* MnC6N6H8O2 (space group C2/m), neutral O vacancy, 46-atom cell: r²SCAN+rVV10 (remark: doubtful: a label or description may not fit the structure that was computed) mean radial shift ⟨Δr⟩ of the defect's first neighbours (negative if inward) -0.746 Å
* SrCaRhGa, (112̄0)-oriented film, about 11 Å thick (on the ordered crystal's own axes): PBEsol workfunction 3.09 eV
* tetragonal Ag₄SnSb (space group P4/mmm, no. 123): vdW-DF-cx calculated electronic band gap 0.00 eV
* Zr4TiZn (space group Cmmm), (100) surface, 10.8 Å film: PBEsol E_surf 1.70 J/m2